Computed values

compound  space group  case  functional  remark  result
ordered In0.25Ga0.75Se  -  two-dimensional structure  r²SCAN  doubtful  E_vac − E_CBM 3.84 eV
Li4Si3GeO10  P1  -  WC  -  electron effective mass 0.63 mₑ
Zr2TiN3  P-3m1  Hf substituting for Zr, 1 in 8  GGA-PBEsol  doubtful  substitution energy E_sub 0.04 eV
HfS2  I-42d, No. 122  -  GGA-PBE  -  cell volume per atom 32.5 Å3/atom
ZrSn2S6  C2/m, No. 12  two-dimensional structure, 1L  HSE06@PBE  -  E_vac − E_CBM 5.30 eV
InScO3(001) surface  C2/m, No. 12  13.1 Å slab  GGA-PBEsol  -  average distance from each atom to its closest neighbor 2.073 Å; distance between the top and bottom atomic planes of the slab 10.90 Å; minimum atomic pair distance r_min 1.978 Å
rutile MoO2(100) surface  P42/mnm, No. 136  4.7 Å slab  DFT-LDA  doubtful: it includes the strain energy of another functional's geometry  surface energy 1.63 J m⁻²
TiW3Cu4  I4mm, No. 107  -  GGA-PBE  -  density of states within about 0.4 eV of the Fermi energy 0.816 states/eV per atom; ΔE_mix vs. P4/nmm TiCu and P4/nmm WCu 27.09 meV per atom
Ag2Al5  R-3m, No. 166  -  SCAN  -  density of states within about 0.4 eV of the Fermi energy 0.316 states/eV per atom
MgZn2O3  P21  La substituting for Mg, 1 in 4  GGA-PBE  -  substitution energy E_sub 0.15 eV
LiNb2O5(010) surface  Pmmn, No. 59  18.2 Å slab  r²SCAN  -  surface energy 0.91 J m⁻²
SrPbF4  R-3m, No. 166  -  PET-MAD-S 1.6+D3(BJ) (machine-learned potential)  -  formation enthalpy -3.46 eV/atom
ordered Ga0.5Al0.5N(11-20) surface  P3m1, No. 156  9.4 Å slab  DFT-LDA  -  E_vac − E_CBM 3.82 eV
Rh3Co7  P3m1, No. 156  -  r²SCAN  -  formation enthalpy 0.04 eV/atom
molysite (FeCl3)  -  two-dimensional structure, 1L  HSE  not the ground state  net magnetic moment μ 1.25 μB per atom
ordered In0.2Ga0.8As(11-20) surface  R3m, No. 160  8.1 Å slab  DFT-LDA  -  valence band maximum below the vacuum level 5.01 eV